ruthenium tungsten oxide (Ru2WO6) (#60) by DFT (r2SCAN) (remark: the magnetic order is undecided) => net magnetic moment μ 0.22 Bohr magnetons per atom
MnCu (P4/nmm) by DFT (r2SCAN) => density 7.61 g/cm³, atomisation energy per atom 3.62 eV/atom, density of states at the Fermi level 0.343 per eV per atom
calcium molybdenum oxide (Ca3MoO5) (#14) by DFT (r2SCAN) => formation energy from the elements -2.81 eV/atom
Ge3MoO6 (#163) by r2SCAN+U => density 4.40 g/cm³, energy above the convex hull of competing phases 72 meV per atom